Simulation summary

We ran PBEsol on HSE06 geometries on Ge on a lattice site adjacent to Te on a lattice site (Ge_Si–Te_Si) in diamond cubic elemental silicon (spin-1/2 defect with charge +1 in a roughly C_3v configuration) (remark: probably depends on the cell's size; sensitive to the k-mesh) and found that its sum of Ge atomic spin populations is 0.07 electrons, its sum of Si atomic spin populations is 0.91 electrons and its sum of Te atomic spin populations is 0.02 electrons.
When the reaction IrCl(CO)3* → IrCl(CO)2* + CO* on Ir(111) precovered with 5.8 CH3 per nm² (1.03 nm² cell) is calculated with RPBE//rev-vdW-DF2 (remark: the saddle has no imaginary mode on a rigid slab; the layer rearranges into a higher form than its reference, and a lower one may exist), the transition-state energy referenced to the vapour-phase reactant is 0.64 eV and the ΔETS relative to the clean surface (gas-phase reference for both) is 2.18 eV.